monoclinic HfO₂, Mg at the Hf position (Mg_Hf), μ_tot(q = +1) = 1 μB, μ_tot(q = 0) = 0 μB by hybrid DFT (HSE06) (remark: the same atoms are lower as another defect; the host also self-traps holes; such energies were too low in their lab check) → E_opt (vertical), hole photoionization to the valence band from charge +1 2.10 eV